{"formula": "Sn3ZnO4", "sg": "Fmm2", "xc": "B3LYP", "remark": "doubtful: it includes the strain energy of another functional's geometry", "ΔE relative to the Pmm2 ordered structure (35% unlike pairs) [meV per atom]": -2.076}